Computed values

* Sc₆Ag₅Sn intermetallic (space group Immm, No. 71): HSE06 density of states within about 0.4 eV of the Fermi level 0.567 states/eV per atom
* (100) KHS surface (space group Cmcm, No. 63), 4.6 Å thick layer: r2SCAN electron affinity 1.1 eV
* ordered Ba₀.₅Sr₀.₅Te (space group R3m, No. 160): r2SCAN+D4 volume 40 Å³/atom
* CuSiF₆ (space group P-1, No. 2), neutral V_F (site 1 of 3), 32-atom supercell, referenced to the pure elements: SevenNet-l3i5 (machine-learned potential) formation energy 2.9 eV
* Pd₃Ni₅ intermetallic (space group Cmmm, No. 65): MACE-MPA-0 (machine-learned potential) volume 13 Å³/atom
* Mn₂Zr₂CGe₂ (space group I4/mmm, No. 139): LDA density of states within about 0.2 eV of the Fermi level 0.735 states/eV per atom, spin polarisation near the Fermi level -3.98 %, largest spin moment on one atom 1.552 μB
* lithium tin sulfide Li₂SnS₃ (space group Cc, No. 9): HSE06 density 2.861 g/cm³, mean distance to the nearest neighbour 2.382 Å, lattice constant a 6.872 Å, lattice constant b 12.01 Å, lattice constant c 6.759 Å, β of the conventional cell 107.8 °; vs experimental value: Li2SnS3 (monoclinic, C2/c): density 3.507 g/cm³ (X-ray density)
* Y2ScGe2 (space group P4/mbm), (100) surface, 14.5 Å film: r2SCAN+SOC work function 3.1 eV
* sodium mercury lead antimonide NaHgPbSb (space group F-43m, No. 216), Sn_Sb, 1 of 8 replaced: r2SCAN lattice constant a 7.681 Å, mean distance from the doped site to its 8 nearest neighbours 3.353 Å, change in volume per atom -0.559 %
* L10 VIr (space group P4/mmm), Mg substituting for V, 1 in 16: r2SCAN+D3(BJ)-ATM density of states within about 0.4 eV of the Fermi level 0.987 states/eV per atom
* GaAl3B2P6 (space group C2), Se substituting for P (next to 2 Al and 2 B), 1 in 18: HSE06 calculated widest gap near the Fermi level 1.228 eV, calculated gap between filled and empty levels 0.000 eV
* (11-20) Ti₄C₂SSe surface (space group P-6m2, No. 187), 8.0 Å thick layer: r2SCAN surface energy 2.2 J/m2
* ordered Zr₀.₈Ti₀.₂N (space group R-3m, No. 166): PET-OMat-S (machine-learned potential) elastic constant C44 160.2 GPa, Poisson's ratio (Hill average) 0.263
* CaSc4Ni5 (space group P4/mmm): MACE-MPA-0 (machine-learned potential) elastic constant C44 33.21 GPa, Poisson's ratio (Hill average) 0.308, longitudinal speed of sound in a polycrystal 5.369 km/s, transverse speed of sound in a polycrystal 2.828 km/s, elastic Debye temperature 367.9 K
* lanthanum yttrium ruthenium silicide LaYRu₂Si₂ (space group P4mm, No. 99), Sr_La, x_Sr = 12.5%: MGGAC density of states within about 0.4 eV of the Fermi level 0.588 states/eV per atom
* zirconium titanium tantalum nitride Zr₃Ti₃Ta₂N₂ (space group Fmmm, No. 69): HSE06 volume 16 Å³/atom